Computed values

MgIrGa (space group P6̄m2, No. 187)
functional: DFT (r2SCAN)
g(E_F): 0.29 per eV per atom

Sc2Cr4Co3C3 (space group C2/c)
functional: DFT (r2SCAN)
g(E_F): 0.68 per eV per atom

ScPdAgIn (space group F-43m)
functional: DFT (r2SCAN)
g(E_F): 0.52 per eV per atom

SrCu₂Si₂ (space group I4/mmm, No. 139)
functional: DFT (r2SCAN)
g(E_F): 0.31 per eV per atom

SrCuAuP (space group P4/nmm)
functional: DFT (r2SCAN)
g(E_F): 0.38 per eV per atom

HoRh₃B (space group Pm3̄m, No. 221)
functional: DFT (r2SCAN)
g(E_F): 0.62 per eV per atom

Sr₂ZnBiN (space group P4/mmm, No. 123)
functional: DFT (r2SCAN)
g(E_F): 0.16 per eV per atom

Zr₂Ir (space group I4/mcm, No. 140)
functional: DFT (r2SCAN)
g(E_F): 0.97 per eV per atom

Y3IrSn2 (space group Pnma)
functional: DFT (r2SCAN)
g(E_F): 0.43 per eV per atom

CoPtO2 (space group R-3m)
functional: r2SCAN+U
g(E_F): 0.095 per eV per atom

WMnRh₂ (space group I4/mmm, No. 139)
functional: DFT (r2SCAN)
g(E_F): 0.51 per eV per atom

MgHf₂N₃ (space group Pnma, No. 62)
functional: DFT (r2SCAN)
g(E_F): 0.15 per eV per atom

Sr₂CaAg₂ (space group P4/mbm, No. 127)
functional: DFT (r2SCAN)
g(E_F): 0.74 per eV per atom

La₅Ni₂Au₅ (space group C2/m, No. 12)
functional: DFT (r2SCAN)
g(E_F): 0.64 per eV per atom

Cs₄In₃PuBr₁₂ (space group Im3̄m, No. 229)
functional: r2SCAN+U
g(E_F): 0.080 per eV per atom

Sc3Ni3Zn (space group Cmcm)
functional: DFT (r2SCAN)
g(E_F): 0.56 per eV per atom